Simulation summary

Q: What does r2SCAN give for Y3AgAl2 (P4/mmm)?
A: The nearest neighbours (Y–Al) is 3.12 Å and the nearest neighbours (Y–Ag) is 3.13 Å.

Task: estimate the r2SCAN result for LiRhH3 (Pm-3m).
Answer: nearest neighbours (Rh–H) 1.70 Å and nearest neighbours (Li–H) 2.40 Å

Task: estimate the r2SCAN result for V9Ga2Sn (Pmmm).
Answer: nearest neighbours (V–V) 2.33 Å, nearest neighbours (V–Ga) 2.63 Å and nearest neighbours (V–Sn) 2.74 Å

Task: estimate the r2SCAN result for Sc2TiZnN (P4/mmm).
Answer: nearest neighbours (Ti–N) 2.07 Å, nearest neighbours (Sc–N) 2.18 Å and nearest neighbours (Sc–Zn) 3.00 Å

Task: estimate the r2SCAN+rVV10 result for ThSnCl6 (P-31c).
Answer: nearest neighbours (Th–Cl) 2.69 Å and nearest neighbours (Sn–Cl) 2.82 Å

Q: What does r2SCAN give for Ba24Sr5 (Cm)?
A: The nearest neighbours (Ba–Ba) is 4.01 Å and the nearest neighbours (Ba–Sr) is 4.28 Å.

Q: What does r2SCAN+rVV10 give for Tl4CeBi3Se8 (R-3m)?
A: The nearest neighbours (Bi–Se) is 2.96 Å, the nearest neighbours (Ce–Se) is 2.97 Å and the nearest neighbours (Tl–Se) is 3.26 Å.

Task: estimate the r2SCAN result for Mn4Co3Pt (Pmmm).
Answer: nearest neighbours (Mn–Co) 2.42 Å and nearest neighbours (Mn–Pt) 2.54 Å

Task: estimate the r2SCAN+rVV10 result for FrCoAmS3 (Cmcm).
Answer: nearest neighbours (Co–S) 2.27 Å, nearest neighbours (Am–S) 2.74 Å and nearest neighbours (Fr–S) 3.54 Å

Q: What does r2SCAN give for CaPd4AlSn2 (R-3m)?
A: The nearest neighbours (Pd–Al) is 2.45 Å, the nearest neighbours (Pd–Sn) is 2.64 Å and the nearest neighbours (Ca–Pd) is 3.16 Å.

Task: estimate the r2SCAN result for CaRh6Se8 (R-3).
Answer: nearest neighbours (Rh–Se) 2.42 Å and nearest neighbours (Ca–Se) 2.85 Å

Q: What does r2SCAN+rVV10 give for MgZrCl6 (P-31c)?
A: The nearest neighbours (Zr–Cl) is 2.48 Å and the nearest neighbours (Mg–Cl) is 2.50 Å.

Q: What does r2SCAN give for SrAu2Al (Pnma)?
A: The nearest neighbours (Au–Al) is 2.62 Å and the nearest neighbours (Sr–Au) is 3.14 Å.

Task: estimate the r2SCAN+rVV10 result for RbHgBrCl2 (Cmcm).
Answer: nearest neighbours (Hg–Cl) 2.41 Å, nearest neighbours (Hg–Br) 3.10 Å and nearest neighbours (Rb–Cl) 3.22 Å

Task: estimate the r2SCAN+rVV10 result for Rb3AcTh2Te6 (C2/m).
Answer: nearest neighbours (Th–Te) 3.18 Å, nearest neighbours (Ac–Te) 3.32 Å and nearest neighbours (Rb–Te) 3.53 Å

Q: What does r2SCAN give for Y3ZnN (Pm-3m)?
A: The nearest neighbours (Y–N) is 2.38 Å and the nearest neighbours (Y–Zn) is 3.37 Å.

Q: What does r2SCAN give for La4PtAgAu2 (R-3m)?
A: The nearest neighbours (La–Pt) is 3.08 Å, the nearest neighbours (La–Au) is 3.13 Å and the nearest neighbours (La–Ag) is 3.31 Å.

Q: What does r2SCAN give for La2TaPt3Si4 (P-4m2)?
A: The nearest neighbours (Pt–Si) is 2.44 Å, the nearest neighbours (Ta–Si) is 2.58 Å and the nearest neighbours (La–Si) is 3.24 Å.

Q: What does r2SCAN give for Ni2RhSb (P4/mmm)?
A: The nearest neighbours (Ni–Rh) is 2.67 Å and the nearest neighbours (Ni–Sb) is 2.67 Å.

Q: What does r2SCAN give for Na2LiPS4 (I-42m)?
A: The nearest neighbours (P–S) is 2.06 Å, the nearest neighbours (Li–S) is 2.54 Å and the nearest neighbours (Na–S) is 2.92 Å.

Task: estimate the r2SCAN result for ordered Mg2Ga0.5Al0.5 (Amm2).
Answer: nearest neighbours (Mg–Mg) 2.96 Å, nearest neighbours (Mg–Ga) 2.97 Å and nearest neighbours (Mg–Al) 2.98 Å

Task: estimate the r2SCAN result for Ba2NiGe3 (Fmmm).
Answer: nearest neighbours (Ni–Ge) 2.34 Å and nearest neighbours (Ba–Ge) 3.48 Å

Task: estimate the r2SCAN result for NaTlRhF6 (P42nm).
Answer: nearest neighbours (Rh–F) 1.95 Å, nearest neighbours (Na–F) 2.32 Å and nearest neighbours (Tl–F) 2.41 Å

Task: estimate the r2SCAN+rVV10 result for YAg3Te3 (R-3).
Answer: nearest neighbours (Ag–Te) 2.79 Å and nearest neighbours (Y–Te) 3.08 Å

Task: estimate the r2SCAN+rVV10 result for RbIn3S5 (P2/m).
Answer: nearest neighbours (In–S) 2.45 Å and nearest neighbours (Rb–S) 3.42 Å

Task: estimate the r2SCAN result for La3Ga2Al3 (Cmcm).
Answer: nearest neighbours (Ga–Al) 2.53 Å, nearest neighbours (La–Al) 3.19 Å and nearest neighbours (La–Ga) 3.25 Å

Q: What does r2SCAN give for Ba2P2O7 (Amm2)?
A: The nearest neighbours (P–O) is 1.51 Å and the nearest neighbours (Ba–O) is 2.69 Å.

Q: What does r2SCAN give for V2CrRu (P4/mmm)?
A: The nearest neighbours (V–Cr) is 2.53 Å and the nearest neighbours (V–Ru) is 2.59 Å.

Task: estimate the r2SCAN result for La2CoCu (Amm2).
Answer: nearest neighbours (Co–Cu) 2.76 Å, nearest neighbours (La–Cu) 2.94 Å and nearest neighbours (La–Co) 3.00 Å

Q: What does r2SCAN give for Fe3Ni (Fm-3m)?
A: The nearest neighbours (Fe–Fe) is 2.47 Å and the nearest neighbours (Fe–Ni) is 2.47 Å.

Task: estimate the r2SCAN+U result for K2Cu3CoF12 (P-1).
Answer: nearest neighbours (Co–F) 1.79 Å, nearest neighbours (Cu–F) 1.86 Å and nearest neighbours (K–F) 2.57 Å

Q: What does r2SCAN give for YAuSe2 (Pc)?
A: The nearest neighbours (Au–Se) is 2.50 Å and the nearest neighbours (Y–Se) is 2.90 Å.